{"compound": "Li3CoNi3Al7", "space_group": "R3m", "method": "PBEsol", "phonon-limited resistivity at 300 K [μΩ cm]": 9.8}